{"compound": "Cr2NiO3", "space_group": "P-3m1", "method": "GGA-PBE", "total magnetic moment per atom [μ_B/atom]": 0.00}